Simulation summary

monoclinic LiCm(CO3)2 (space group C2/c) was studied in r2SCAN, where its mean Bader charge (Li) equals 0.90 e, its mean Bader charge (Cm) equals 2.30 e, its mean Bader charge (C) equals 2.39 e and its mean Bader charge (O) equals -1.33 e.
Within r2SCAN, CaTe3O8 (space group C2/c) is found to have a mean Bader charge (Ca) of 1.66 e, a mean Bader charge (Te) of 2.78 e and a mean Bader charge (O) of -1.25 e.
orthorhombic InBr (space group Cmcm) was studied in r2SCAN+rVV10, where its mean Bader charge (In) equals 0.69 e and its mean Bader charge (Br) equals -0.69 e.
Within r2SCAN, monoclinic Nb2Fe3Pt4 (space group C2/m) is found to have a mean Bader charge (Nb) of 1.38 e, a mean Bader charge (Fe) of 0.42 e and a mean Bader charge (Pt) of -1.00 e.